DFT results

InAl₂As₂Sb (No. 44), at the lattice parameters of GaAl₂As₂Sb / DFT (PBEsol) (remark: without LO-TO splitting) / maximum zone-center phonon frequency (no LO-TO splitting): 375 cm⁻¹
Ta4WTi2C7 (Cm) / PET-OMAD-S (machine-learned potential) (remark: without LO-TO splitting) / maximum zone-center phonon frequency (no LO-TO splitting): 711 cm⁻¹
B2 HfCo / SevenNet-0 (machine-learned potential) (remark: without LO-TO splitting) / maximum zone-center phonon frequency (no LO-TO splitting): 82 cm⁻¹
GaAl₂BN₄ (No. 156) / DFT (PBEsol) (remark: without LO-TO splitting) / maximum zone-center phonon frequency (no LO-TO splitting): 1095 cm⁻¹